Computed values

Task: estimate the r2SCAN result for Cr1 Tc2 Ti1 (Fm$\bar{3}$m, no. 225).
Answer: bulk modulus 257 GPa